{"formula": "SiC", "sg": "P63mc", "case": "Mo on Si's site at the Si core of the basal 90° Shockley partial, 4H polytype, Burgers vector 1/3⟨1-100⟩, line along ⟨11-20⟩, glide plane (0001), core structure: glide set, with the single-period reconstruction, one defect per 12.3 Å of line", "xc": "HSE06 on r²SCAN geometries", "remark": "the same calculation in r2SCAN missed its lab check in Si", "defect–dislocation interaction energy at defect charge q = 0, with attraction counted as positive [eV]": 1.06, "defect–dislocation interaction energy at defect charge q = +1, with attraction counted as positive [eV]": 1.24}